{"compound": "polar orthorhombic (Pca21) ZrO2 with Gd on 12.5% of the cation sites and compensating vacancies on 3.12% of the O sites", "system": "(111) film at +2% biaxial strain, one quasi-random Zr28Gd4O62 cell", "method": "r2SCAN+rVV10", "remark": "the polar phase is strongly distorted; a more distorted form of the stress-free polar phase is lower", "⟨δ_polar⟩ of the anions from fluorite sites [Å]": 0.206}